First-principles data

| crystal | symmetry | case | method | WF [eV] |
|---|---|---|---|---|
| Zr₂SnC MAX phase(0001) surface | - | top layer Sn, then Zr | r2SCAN meta-GGA | 5.15 |
| Mg₂CrIr₅B₂(001) surface | No. 127 | top layer Mg₂CrB₂, then 5 Ir | r2SCAN meta-GGA | 3.32 |
| GdRh3B2 | P6/mmm | (0001) surface, ending in half a plane of Rh over GdB2 | r2SCAN meta-GGA | 4.07 |
| Sc₆Ga₂CO(101) surface | No. 123 | top layer Sc₂O, then ScGa | r2SCAN meta-GGA | 2.49 |